- AlNi in Pm$\bar{3}$m, no. 221, boron trapped by the nickel vacancy, B next to 8 Al and 6 Ni: RPBE on rescaled r²SCAN geometries (remark: not checked against measurements) binding energy E$_{b}$ between the vacancy and the B interstitial (zero-point vibrations omitted, positive if binding is favourable) 1.02 eV, trapping energy of interstitial boron at the vacancy (positive if trapping is favourable, including r2SCAN zero-point energy) 1.10 eV
- Ni$_{3}$Si in Pm$\bar{3}$m, no. 221, boron trapped by the nickel vacancy, B next to 8 Ni and 4 Si: PBEsol on rescaled r²SCAN geometries (remark: not checked against measurements) binding energy E$_{b}$ between the vacancy and the B interstitial (zero-point vibrations omitted, positive if binding is favourable) 1.54 eV, trapping energy of interstitial boron at the vacancy (positive if trapping is favourable, including r2SCAN zero-point energy) 1.64 eV